Formula	Symmetry	Theory	Result	measured
Ni5Pd30B4	No. 87	PBEsol	volumetric mass density 11.18 g/cm^3; decomposition energy (negative if stable) 20 meV per atom; DOS at the Fermi level 0.78 per eV per atom	-
Sc3ZrIr4BiSb3	No. 215	r2SCAN	volumetric mass density 10.16 g/cm^3; decomposition energy (negative if stable) 20 meV per atom; cohesive energy E_c 5.61 eV/atom; DOS at the Fermi level 0.74 per eV per atom	-
FeRu2Pd	P-6m2	r2SCAN	volumetric mass density 11.21 g/cm^3; decomposition energy (negative if stable) 230 meV per atom; cohesive energy E_c 5.17 eV/atom; DOS at the Fermi level 0.81 per eV per atom	-
InTe2	No. 62	r2SCAN+rVV10	volumetric mass density 6.18 g/cm^3; decomposition energy (negative if stable) 110 meV per atom; cohesive energy E_c 2.80 eV/atom; DOS at the Fermi level 0.02 per eV per atom	-
InTiO	No. 2	r2SCAN	volumetric mass density 6.56 g/cm^3; cohesive energy E_c 5.12 eV/atom; DOS at the Fermi level 0.22 per eV per atom	-
HfSnWSe6	No. 156	r2SCAN+rVV10	volumetric mass density 7.39 g/cm^3; decomposition energy (negative if stable) 115 meV per atom; cohesive energy E_c 4.62 eV/atom	-
Pt5Ge	C2/m	r2SCAN	volumetric mass density 18.93 g/cm^3; decomposition energy (negative if stable) 16 meV per atom; cohesive energy E_c 5.58 eV/atom; DOS at the Fermi level 0.67 per eV per atom	-
Zr6AlGe	No. 187	r2SCAN	volumetric mass density 6.44 g/cm^3; decomposition energy (negative if stable) 112 meV per atom; cohesive energy E_c 5.55 eV/atom; DOS at the Fermi level 0.75 per eV per atom	-
Ti4C	No. 31	r2SCAN	volumetric mass density 4.53 g/cm^3; decomposition energy (negative if stable) 37 meV per atom; cohesive energy E_c 5.68 eV/atom; DOS at the Fermi level 0.77 per eV per atom	-
Co3In	No. 129	r2SCAN	volumetric mass density 8.19 g/cm^3; decomposition energy (negative if stable) 44 meV per atom; cohesive energy E_c 4.10 eV/atom; DOS at the Fermi level 0.65 per eV per atom	-
Co3Rh5	No. 166	r2SCAN	volumetric mass density 11.11 g/cm^3; decomposition energy (negative if stable) 58 meV per atom; cohesive energy E_c 5.14 eV/atom; DOS at the Fermi level 1.04 per eV per atom	-
Ba2SrSiO	No. 62	r2SCAN+rVV10	volumetric mass density 4.68 g/cm^3; cohesive energy E_c 4.26 eV/atom	-
TeO2F2	No. 109	r2SCAN	volumetric mass density 5.39 g/cm^3; decomposition energy (negative if stable) 9 meV per atom; cohesive energy E_c 3.45 eV/atom	-
BiCo2O6	No. 162	r2SCAN	volumetric mass density 7.43 g/cm^3; decomposition energy (negative if stable) 15 meV per atom; cohesive energy E_c 4.30 eV/atom; DOS at the Fermi level 0.56 per eV per atom	-
Ca2Si	No. 85	r2SCAN+rVV10	volumetric mass density 2.02 g/cm^3; decomposition energy (negative if stable) 50 meV per atom; cohesive energy E_c 3.59 eV/atom	Ca2Si (Pnma): density 2.12 g/cm³ (X-ray density)
Mn3CdN	Pm-3m	r2SCAN	volumetric mass density 7.28 g/cm^3; decomposition energy (negative if stable) 6 meV per atom; cohesive energy E_c 3.41 eV/atom; DOS at the Fermi level 0.36 per eV per atom	-